Computed values

We ran hybrid DFT (HSE06) on a bismuth dopant on an antimony site (site 1 of 5) in Ga5Al2As2Sb5 (P1, No. 1) (1 out of 10) and found that its theoretical maximum gap around the Fermi energy is 0.660 eV and its theoretical occupied-unoccupied gap is 0.660 eV.